crystal, case, method, remark, log10 of the forward rate constant in s⁻¹ (200 °C), log10 of the forward rate constant in s⁻¹ (300 °C), log10 of the forward rate constant in s⁻¹ (400 °C), "log10 of the reaction probability per collision from the gas (300 °C, if the layer doesn't block it)"
reaction MoO2(acac)2* → MoO(acac)2* + O* on Mo(110) precovered with 4.6 O per nm², "1.75 nm² cell, acac: acetylacetonate", harmonic transition-state theory on RPBE//rev-vdW-DF2, "the barrier may be too high, as the path starts above the reactants' lowest state; the saddle has no imaginary mode on a rigid slab; may be too fast, as any rise to the separated fragments isn't counted", 6.5, 7.7, 8.5, 0.0